DFT results

Task: estimate the r2SCAN result for F on N's site in a stack of monoclinic HfO2(010) between TiN(001) electrodes with 7.5 more O per nm² (in the electrode's outer plane at interface 1, at a site bonded to 5 Ti, 9.4×10¹³ per cm²) (remark: one site in one model; includes a wider rearrangement of the stack; not checked against measurements).
Answer: E_f(EF,electrode) relative to molecular F2 and molecular N2 -3.77 eV